Calculated properties

lone Mo ad-atom on W(211) by transition-state theory on PBEsol (remark: the same calculation in r2SCAN+rVV10 missed its lab check on barriers) -> rate per path of hopping in the second easiest direction (25 °C) 1e-36 s⁻¹, rate per path of hopping in the second easiest direction (100 °C) 5.2e-27 s⁻¹, rate per path of hopping in the second easiest direction (250 °C) 6.2e-16 s⁻¹, rate per path of hopping in the second easiest direction (400 °C) 8.5e-10 s⁻¹